{"compound": "BaAuGe2", "space_group": "Cmcm", "method": "PET-MAD-S 1.6 (machine-learned potential)", "bulk modulus [GPa]": 60}